First-principles data

HfV5CN5 [P3m1]
functional: PET-OMAD-S (machine-learned potential)
lowest optical phonon at the zone centre (negative if imaginary): 90.97 cm⁻¹

AlInPt [F-43m], +1.2% biaxial strain in the (001) plane
functional: DFT (PBEsol)
lowest optical phonon at the zone centre (negative if imaginary): 158.9 cm⁻¹

TaAs [I41md], -3% biaxial strain in the (110) plane
functional: DFT (PBEsol)
lowest optical phonon at the zone centre (negative if imaginary): 128.7 cm⁻¹

WO3 [Pm-3m], -1% uniaxial strain along [001]
functional: MACE-MPA-0 (machine-learned potential)
lowest optical phonon at the zone centre (negative if imaginary): -117.3 cm⁻¹

SnCo2Ag [Pmm2]
functional: MACE-MPA-0 (machine-learned potential)
lowest optical phonon at the zone centre (negative if imaginary): 62.23 cm⁻¹

ordered Sn0.5Ge0.5Se [Cm]
functional: MACE-MPA-0 (machine-learned potential)
remark: doubtful
lowest optical phonon at the zone centre (negative if imaginary): 22.58 cm⁻¹

L10 TiGa [P4/mmm]
functional: DFT (PBE)
lowest optical phonon at the zone centre (negative if imaginary): 190.3 cm⁻¹

VWNbO6 [Cm]
functional: PET-OMat-S (machine-learned potential)
remark: doubtful: it relaxed to a cell whose proportions differ from the given one's by over 8%
lowest optical phonon at the zone centre (negative if imaginary): -111.3 cm⁻¹

HfZrO4, sheet, +1% uniaxial strain in its plane, at right angles to a shortest lattice vector
functional: PET-MAD-S 1.6 (machine-learned potential)
lowest optical phonon at the zone centre (negative if imaginary): 66.98 cm⁻¹

B2PSb [R3m], at 8 GPa
functional: r2SCAN meta-GGA
lowest optical phonon at the zone centre (negative if imaginary): 153.6 cm⁻¹

CdHg4SSe4 [Imm2]
functional: Stillinger-Weber (force field)
lowest optical phonon at the zone centre (negative if imaginary): 42.17 cm⁻¹

GeSi2 [Imm2], -0.8% biaxial strain in the (001) plane
functional: PET-OMAD-S (machine-learned potential)
lowest optical phonon at the zone centre (negative if imaginary): 96.21 cm⁻¹

KNaAgI3 [Pmm2]
functional: PBE+D3
remark: doubtful
lowest optical phonon at the zone centre (negative if imaginary): 15.67 cm⁻¹

cubic perovskite PbCsF3, +1% uniaxial strain along [001]
functional: DFT (PBEsol)
lowest optical phonon at the zone centre (negative if imaginary): -80.13 cm⁻¹

CuLaRbO3 [Imm2]
functional: MACE-MPA-0 (machine-learned potential)
lowest optical phonon at the zone centre (negative if imaginary): -145.8 cm⁻¹

ordered GaTe0.25Se0.5S0.25 [P3m1], -4.5% biaxial strain in the (0001) plane, other dimensions held
functional: PET-MAD-S 1.6+D3(BJ) (machine-learned potential)
lowest optical phonon at the zone centre (negative if imaginary): 24.32 cm⁻¹